Calculated properties

We ran r2SCAN on near-interface oxygen vacancy in a-ZrO2/a-SiO2 (at a depth of 5.7 Å in amorphous ZrO2 from interface 2, 3-fold coordinated by Zr) (remark: one site in one model; a lower structure may be missing; the same calculation in HSE06 missed its lab check) and found that its effective correlation energy U (charge +1) is 0.10 eV.
When Mo-site Mn at the commensurate tetragonal MoSi2(110)/TiN(111) heterointerface, Ti-terminated on the TiN side (Γ = 1/0.71 atoms/nm², 4:9 interface supercell, twisted by 0.1°, TiN lattice strained 0.9% and 0.6%) is calculated with PBEsol (remark: not checked against measurements; an idealized interface, with no sites tried inside the TiN), the segregation energy from a substitutional site in bulk MoSi2 (negative if bound) (most stable site) is -0.57 eV.
When a missing Al atom neighboring a Ca dopant on an Al site (v_Al–Ca_Al) in alpha-Al2O3 (space group R-3c, no. 167) (charge -3, spin 1/2, about C1 symmetry, nucleus: O with 2 Al at 1.79 to 1.83 Å and 1 Ca at 2.07 Å, with the most spin) is calculated with HSE06, the isotropic ¹⁷O hyperfine coupling a is -79.8 MHz, the axial ¹⁷O hyperfine coupling b (A∥ = a + 2b) is -106 MHz, the quadrupole coupling eQVzz/h of ¹⁷O is -12.5 MHz, the field-gradient asymmetry η is 0.29, the net spin on the atom (in its Voronoi cell) is 0.673 electrons and the net s spin on the atom (in its PAW sphere) is 0.014 electrons.
When a Si atom (bonded to 2 Si at 2.34 to 2.36 Å and 1 Ge at 2.49 Å; 2.1 Å from the defect's centre; 7.8 Å into the Si0.75Ge0.25 from the interface) at a Si vacancy (charge -1; spin moment 1 μB; 8.9 Å into the Si0.75Ge0.25 from the interface) in a stack of SiO2/strained-Si0.75Ge0.25(001) (in-plane lattice constant of Si) is calculated with HSE06 (remark: one small model of the interface; the alloy is an ordered stand-in), the intrinsic-atomic-orbital (IAO) charge of Si (ground state) is -0.07 e.